Simulation summary

cubic yttrium sesquioxide (Ia-3), O_i-Ge_Y, defect charge +1, Y site with CN = 6, host d(Y–O) = 2.25–2.33 Å
functional: r2SCAN
Q_O (Bader, single atom at r = 1.0 Å from the defect centre): -0.72 e
Q_O (Bader, single atom at r = 2.0 Å from the defect centre): -1.38 e
Q_O (Bader, single atom at r = 2.1 Å from the defect centre): -0.78 e
2-atom average of the O net atomic charge (Bader) at 2.2 Å from the defect center: -1.40 e
Q_O (Bader, single atom at r = 2.6 Å from the defect centre): -1.39 e
Q_O (Bader, single atom at r = 2.7 Å from the defect centre): -1.43 e

α-cristobalite SiO2(101) with 4.9 single silanols per nm², O atom (in H3O2Si; bonded to O and Si) of the adsorbed product of the step O-SiH3* + H2O2 → O-SiH2(OOH)* + H2 (earlier: SiH3(NiPr2) binds at O-H and loses NiPr2 as HNiPr2), coverage 0.61 per nm²
functional: r2SCAN on r2SCAN+rVV10 geometries
remark: the product may have lower forms
ground-state QTAIM charge of O: -0.81 e

hydroxyl-terminated α-Al2O3(0001) at a bridging OH coverage of 15.3 nm⁻², O atom (in a molecule with no bond to the surface; bonded to C; one of 3 alike) of intact adsorbed tricarbonyl(2,3-dimethylbutadiene)ruthenium, adsorbate coverage of 0.73 per nm²
functional: r2SCAN on r2SCAN+rVV10 geometries
ground-state QTAIM charge of O: -1.15 e
Bader charge of O with the core hole (hole charge included): -0.68 e
Bader electron gain ΔN of the adsorbate in response to core ionization (overestimates the transferred charge): 0.06

clean monoclinic HfO2(001) surface, surface O atom (bonded to 2 Hf, and to Zn of the adsorbate; level with the adsorbate-free surface's top heavy atom; one of 2 alike) beside intact adsorbed ZnEt2, adsorbate coverage of 0.95 per nm²
functional: r2SCAN on r2SCAN+rVV10 geometries
remark: the surface is metastable, as it has a lower form
ground-state QTAIM charge of O: -1.30 e
Bader charge of O with the core hole (hole charge included): -0.79 e

pristine (010) facet of β-phase Ga2O3, surface O atom (bonded to Mo of the adsorbate; 0.1 Å above the adsorbate-free surface's top heavy atom) beside intact adsorbed MoF6, adsorbate coverage of 0.73 per nm²
functional: r2SCAN on r2SCAN+rVV10 geometries
remark: the surface is metastable, as it has a lower form; partly dissociated, with a bond stretched by over 18%; at best metastable, as a reacted form is lower; a bond of the surface opens
ground-state QTAIM charge of O: -0.90 e

baddeleyite (zirconium(IV) oxide), Ta_Zr-C_O, defect charge -1, O site with CN = 4, host d(O–Zr) = 2.15–2.27 Å
functional: r2SCAN
Q_O (Bader, single atom at r = 4.7 Å from the defect centre): -1.30 e
Q_O (Bader, single atom at r = 5.1 Å from the defect centre): -1.31 e
Q_Zr (Bader, single atom at r = 5.3 Å from the defect centre): 2.65 e